Computed values

HSE06 ΔSCF on r²SCAN+rVV10 geometries predicts that an S atom (bonded to O and Si of the surface) of adsorbed atomic S on (101) surface of α-cristobalite SiO₂ with a single-silanol density of 4.9 nm⁻² (θ = 0.61 nm⁻²) (remark: not checked against measurements; at best metastable, as a reacted form is lower; a bond of the surface opens) has a shift in S 2p3/2 core ionisation energy relative to sulfur attached to 2 H in H₂S gas of -0.54 eV.

LAK on r²SCAN geometries predicts that a Ga atom (bonded to 4 O at 1.82 to 1.87 Å) in InGaZnO₄ (amorphous) (defect-free quenched configuration #2) (remark: such values missed their lab check; a learned potential made the glass) has a quadrupole interaction constant C_Q of the ⁷¹Ga nucleus of 25.8 MHz.

harmonic transition-state theory on optB88-vdW//rev-vdW-DF2 gives CH₃NCH* → CH₃NC* + H* on Mo(111) (remark: the same calculation in rev-vdW-DF2 missed its lab check on barriers) a base-10 logarithm of the forward reaction rate constant in s⁻¹ at 200 °C of 9.9, a base-10 logarithm of the forward reaction rate constant in s⁻¹ at 300 °C of 10.4, a base-10 logarithm of the forward reaction rate constant in s⁻¹ at 400 °C of 10.8 and a log10 of the reverse reaction rate per site in s⁻¹ at unit coverages and 300 °C of 6.2.

r²SCAN on r²SCAN+rVV10 geometries predicts that an O atom (in MoO2; bonded to Mo; one of 2 alike) of the adsorbed product of the step O-H* + O-MoO2Cl* → (O)2MoO2* + HCl (earlier: MoO2Cl2 binds at O-H and loses Cl as HCl) on silicon (100) surface (2×1) whose dimers each carry one hydrogen atom and one OH group, with all the groups on the same side of the row (θ = 0.85 nm⁻²) (remark: the product may have lower forms) has a ground-state q_Bader(O) of -0.80 e.

LDA on r²SCAN+rVV10 geometries gives an isolated slab with 5 metal-atom layers built from bulk ferroelectric Pca21 HfO₂ in the (111) orientation (polarization along c, H₂O adsorbed on both sides, 2 per side per 45 Å² surface cell) (remark: the same calculation in r2SCAN+rVV10 missed its lab check; includes the effect of the field from its faces' net charge) an adsorption energy per H₂O relative to the bare film (negative if favorable) of -1.781 eV.

r²SCAN+rVV10 predicts that RuO4 adsorbed on a full inhibitor layer of iodoethane (bound by EtI → C2H4* + I* + ½ H2; 2.5 per nm²), less one molecule per cell, on bare Ru(0001) (1.57 nm² cell) (remark: not checked against measurements) has an energy of molecular adsorption, with negative values meaning bound of -4.65 eV.

ωB97M-V/SMD//B3LYP-D4 gives the aqueous cleavage of the Si-O bond of Si(NH2)2(OH)-OSiH3 (a cluster model of silicon oxynitride) by water (helped by H3PO4) (3 further explicit waters, etchant at 1 mol/L, associative path) (remark: this method missed its lab check; in ωB97M-V/SMD it lies below a neighboring minimum, so is no barrier from that side) a Gibbs free energy change at 25 °C from the separated reactants to transition state 4 (H-transfer step) of -50.4 kJ/mol, a Gibbs energy of the seventh transition state relative to the separated reactants (H transfer, 25 °C) of -31.7 kJ/mol and a Gibbs energy of the eighth transition state relative to the separated reactants (H transfer, 25 °C) of -25.0 kJ/mol.